## AlGa4P4As (#82)
DFT (r2SCAN) results
lattice constant a: 8.693 Å
lattice constant c: 5.497 Å